DFT results

r2SCAN on r2SCAN+rVV10 geometries run on vacuum-separated ZrO2 (001) slab containing 6 cation planes and constructed from the non-centrosymmetric orthorhombic structure (space group Pca2_1), P along c, 1×2 supercell, 2 × (OH⁻ on the P+ face, H⁺ on the P− face), 1 Ta_Zr and 1 N_O per 53 Å² cell, dopants in the central layers (remark: not checked against measurements; sensitive to the arrangement of H; its sign can depend on which middle layer the dopants took) finished: doping-induced shift of the vacuum level at the positive polar face relative to that at the negative polar face = -0.08 eV
r2SCAN on r2SCAN+rVV10 geometries run on (0001) slab in vacuum with 7 cation layers cleaved from bulk wurtzite AlN (space group P6_3mc), 2×2 cell, 3 pairs of OH⁻ (+ face) and H⁺ (− face), 1 Al → Sc per 33 Å² cell, dopants in the outermost cation plane at the + face (remark: not checked against measurements; includes a lasting rearrangement of the host; sensitive to the arrangement of H) finished: doping-induced shift of the vacuum level at the positive polar face relative to that at the negative polar face = 0.05 eV
r2SCAN+rVV10 run on free-standing HfO2 slab (parent phase: tetragonal P42/nmc, orientation: (101), cation layers: 6), indexed on a 3.6 × 3.6 × 5.2 Å cell, with 2 H2O taken up on each face, doped with 2 La for Hf and 1 O vacancy per 45 Å² cell, dopants in the outermost cation layer at the face with the lower vacuum level before doping (remark: not checked against measurements; includes the doped film's leaving its phase; includes a lasting rearrangement of the host; sensitive to the arrangement of H) finished: change in the vacuum-level step ΔE_vac due to doping (high-E_vac minus low-E_vac surface, labeled before doping) = 2.39 eV
LDA on r2SCAN+rVV10 geometries run on a free-standing (111) film of 6 cation layers cut from polar orthorhombic (Pca21) ZrO2, polar axis c, with 1 × (OH⁻ added on the positive face and H⁺ added on the negative face), doped with 2 Al for Zr and 1 O vacancy per 46 Å² cell, dopants in the outermost cation layer at the polarization's positive face (remark: not checked against measurements; includes a lasting rearrangement of the host; sensitive to the arrangement of H) finished: doping-induced shift of the vacuum level at the positive polar face relative to that at the negative polar face = 0.75 eV
r2SCAN on r2SCAN+rVV10 geometries run on vacuum-separated HfO2 (001) slab containing 6 cation planes and constructed from the non-centrosymmetric orthorhombic structure (space group Pca2_1), polar axis along c, 1×2 supercell (52 Å²) with 2 OH⁻ adsorbed on the positive surface and 2 H⁺ on the negative surface, 2 Sm substituting for Hf and 1 oxygen vacancy, dopants in the outermost cation layer of the negative polar surface (remark: not checked against measurements; sensitive to the arrangement of H) finished: doping-induced shift of the vacuum level at the positive polar face relative to that at the negative polar face = -0.78 eV
PBEsol on r2SCAN+rVV10 geometries run on vacuum-separated HfO2 (111) slab containing 6 cation planes and constructed from the non-centrosymmetric orthorhombic structure (space group Pca2_1), polar axis along c, 1×2 supercell (90 Å²) with 2 OH⁻ adsorbed on the positive surface and 2 H⁺ on the negative surface, 2 Al substituting for Hf and 1 oxygen vacancy, dopants in the outermost cation layer of the negative polar surface (remark: not checked against measurements; includes a lasting rearrangement of the host; sensitive to the arrangement of H) finished: doping-induced shift of the vacuum level at the positive polar face relative to that at the negative polar face = -0.10 eV